compound; symmetry; method; longitudinal elastic constant c_l (input to AMSET) [GPa]
wurtzite InP; P63mc; strained cells' stresses (r2SCAN+rVV10); 115